Computed values

PET-OMAD-S (machine-learned potential) run on MgPb2S3 [Immm, No. 71] finished: bulk elastic modulus = 58 GPa
PET-OMAD-S (machine-learned potential) run on TaPtGa [F-43m, No. 216] finished: bulk elastic modulus = 182 GPa